Computed values

LDA predicts that orthorhombic In$_3$Pd$_2$RhY$_2$La (Amm2) has a density of states within about 0.2 eV of the Fermi energy of 0.695 states/eV per atom.
PBEsol gives ZrRu3Ge2Si2 (Pm) a density of states within about 0.2 eV of the Fermi energy of 0.599 states/eV per atom, a G$_{VRH}$ of 30.42 GPa, a VRH Young's modulus of 86.19 GPa, a Hill-averaged Poisson ratio of 0.417, a longitudinal sound speed in the polycrystalline material of 5.010 km s⁻¹ and a speed of sound (shear waves, polycrystal) of 1.895 km s⁻¹.
PBEsol predicts that orthorhombic Ga$_4$NiPdTi$_2$ (Amm2) has a density of states within about 0.2 eV of the Fermi energy of 0.652 states/eV per atom.
PET-MAD-S 1.6 (machine-learned potential) gives orthorhombic V$_2$ZrC$_2$ (Immm) a lowest zone-center optical phonon frequency (negative if imaginary) of 155.7 cm-1.
MACE-MPA-0 (machine-learned potential) gives cubic Cu$_3$SrSi$_4$O$_{12}$ (Im-3) (remark: without LO-TO splitting) a top zone-centre optical mode of 682 cm-1.
DD-PBE0 predicts that tetragonal HgPdCs$_2$Br$_6$ (I4/mmm) (uniaxial strain ε = -1% along [100]) has a calculated E$_{gap}$ of 2.5 eV.
r²SCAN gives tetragonal InHg$_2$Y$_2$ (P4/mbm) a cell parameter a of 7.916 angstrom, a length of lattice vector c of 4.062 angstrom, a ρ$_{calc}$ of 9.054 g/cm^3, an average distance from each atom to its closest neighbor of 2.991 angstrom, a minimum distance from In to its nearest neighbors of 3.104 angstrom and a largest In–ligand distance in the first coordination shell of 3.104 angstrom.
PBEsol gives tetragonal Al$_2$InBSb$_4$ (P-4m2) a cell volume per atom of 27 Å3/atom.